Computed values

## Sc3Hf2Sb3 in #193, Ge substituting for Sb (Ge_Sb), site fraction 1/12
DFT-PBEsol results
substitution energy: 0.05 eV

## Sr2SnO4 in P42/ncm, Pb substituting for Sn, 1 in 4
DFT-HSE06 results
substitution energy: 3.07 eV

## Rh3S8 in #148, Br substituting for S (Br_S) (4-fold site), site fraction 1/24
PET-MAD-S 1.6 (machine-learned potential) results
substitution energy: 1.31 eV

## Ta2Nb2Mn in I4/mmm, Sc substituting for Ta, 1 in 10
r2SCAN+SOC results
remark: doubtful: it includes the strain energy of another functional's geometry
substitution energy: 0.83 eV

## Cu11In9 in #10, Pb substituting for In (Pb_In) (site 1 of 5), site fraction 1/18
DFT-HSE06 results
remark: doubtful
substitution energy: 0.72 eV

## VWRh6 in #187, Ti substituting for vanadium (Ti_V), site fraction 1/6
DFT-PBEsol results
substitution energy: -1.03 eV

## FeRh4Si2 in #166, Zn substituting for Fe (Zn_Fe), site fraction 1/4
DFT-HSE06 results
remark: doubtful: it includes the strain energy of another functional's geometry
substitution energy: -0.06 eV

## wolframite-type zinc tungstate, Co substituting for Zn (Co_Zn), site fraction 1/8
DFT-PBEsol results
substitution energy: 1.78 eV

## Ba2NH in R3m, C substituting for N, 1 in 7
DFT-PBEsol results
substitution energy: 3.95 eV

## MnFe4 in R-3m, Cr substituting for Mn, 1 in 7
DFT-PBEsol results
remark: doubtful
substitution energy: -0.18 eV

## CdP2 in Pna21, Te substituting for P (site 2 of 2), 1 in 16
DFT-PBEsol results
substitution energy: 1.32 eV

## orthorhombic vanadium(V) oxide in #59, Ga substituting for vanadium (Ga_V), site fraction 1/8
MS2 results
remark: doubtful: it includes the strain energy of another functional's geometry
substitution energy: 5.26 eV